DFT results

PBEsol gives the sodium silver gallium chloride NaAg2GaCl6 (space group R3) a minimum optical phonon frequency ω_min at the Γ point (imaginary modes negative) of 36.06 cm^-1, a mean high-frequency relative permittivity of 3.897 and a polarization-averaged long-wavelength refractive index of 1.974.
PBEsol predicts that wolframite InNbO4 has a minimum optical phonon frequency ω_min at the Γ point (imaginary modes negative) of 115.1 cm^-1, an average lattice thermal conductivity at 300 K of 8.939 W/(m·K) and a Tr(κL)/3 at 300 K with zero isotopic mass variance of 8.945 W/(m·K).
PBEsol gives AgPN2 (space group I-42d) (under an applied pressure of 8 GPa) a minimum optical phonon frequency ω_min at the Γ point (imaginary modes negative) of 99.37 cm^-1, a mean high-frequency relative permittivity of 6.184, a polarization-averaged long-wavelength refractive index of 2.487 and a linear birefringence (e-ray index minus o-ray index) of -0.075.
r2SCAN predicts that In4Al3As2Sb5 (space group R3m) has a minimum optical phonon frequency ω_min at the Γ point (imaginary modes negative) of 24.20 cm^-1.
PBEsol gives CaZr2TeO8 (space group Cmmm) a minimum optical phonon frequency ω_min at the Γ point (imaginary modes negative) of 97.21 cm^-1, a mean high-frequency relative permittivity of 4.493 and a polarization-averaged long-wavelength refractive index of 2.120.
PBEsol predicts that Mg4Se3Te (space group Cm) (+1% uniaxial strain along [010], other dimensions held) has a minimum optical phonon frequency ω_min at the Γ point (imaginary modes negative) of 46.32 cm^-1, a mean high-frequency relative permittivity of 5.007 and a polarization-averaged long-wavelength refractive index of 2.238.
r2SCAN gives intermetallic Ta7Pt (space group I4/mmm) a minimum optical phonon frequency ω_min at the Γ point (imaginary modes negative) of 101.2 cm^-1.
r2SCAN predicts that In4GaP4As (space group Imm2) (on the lattice of In4GaP4Sb) has a minimum optical phonon frequency ω_min at the Γ point (imaginary modes negative) of 51.37 cm^-1.
PET-MAD-S 1.6 (machine-learned potential) predicts that the potassium thallium strontium bromide KTlSr2Br6 (space group R3) has a minimum optical phonon frequency ω_min at the Γ point (imaginary modes negative) of 36.07 cm^-1.
HSE06 gives fluorite-type NiSi2 (+2% uniaxial strain parallel to [110]) a minimum optical phonon frequency ω_min at the Γ point (imaginary modes negative) of 303.2 cm^-1.
r2SCAN gives intermetallic BaAuZnIn (space group R3m) a minimum optical phonon frequency ω_min at the Γ point (imaginary modes negative) of 60.67 cm^-1.
r2SCAN predicts that Ca2ZnGa (space group Fm-3m) has a minimum optical phonon frequency ω_min at the Γ point (imaginary modes negative) of 73.23 cm^-1.
r2SCAN gives chalcopyrite ZnSnN2 (space group I-42d) ((001) in-plane biaxial strain of -1%) a minimum optical phonon frequency ω_min at the Γ point (imaginary modes negative) of 139.4 cm^-1.
MACE-MPA-0 (machine-learned potential) gives Y2ZrZn (space group P4mm) a minimum optical phonon frequency ω_min at the Γ point (imaginary modes negative) of 79.79 cm^-1.
MACE-MPA-0 (machine-learned potential) gives ScZn2 (space group P6/mmm) a minimum optical phonon frequency ω_min at the Γ point (imaginary modes negative) of 104.5 cm^-1.
PET-OMAD-S (machine-learned potential) gives the scandium indium gallium nitride ScIn6GaN8 (space group P3m1) a minimum optical phonon frequency ω_min at the Γ point (imaginary modes negative) of 35.99 cm^-1, an average lattice thermal conductivity at 300 K of 40.81 W/(m·K), a κL (⊥ c, 300 K) of 49.54 W/(m·K), a c-axis κ_lat at 300 K of 23.34 W/(m·K) and a Tr(κL)/3 at 300 K with zero isotopic mass variance of 41.20 W/(m·K).